{"formula": "Co5Cu2", "sg": "Immm", "case": "(100) surface, 6.2 Å film", "xc": "r2SCAN", "electron work function [eV]": 4.4}
{"formula": "ScRuAl5", "sg": "P4/mmm", "case": "Au substituting for Ru, 1 in 4", "xc": "LDA", "DOS within ~0.4 eV of EF [states/eV per atom]": 0.337}